Calculated properties

CuNaH₂S₂ in Pm by r²SCAN => mean distance from the Cu site to its 3 nearest neighbours 2.264 Å